## Ba$_2$BrCuO$_2$ (R$\bar{3}$m)
HSE results
calculated E$_g$: 3.83 eV

## BaGeMg (P4/nmm)
GGA-PBE results
net magnetic moment μ: 0.00 Bohr magnetons per atom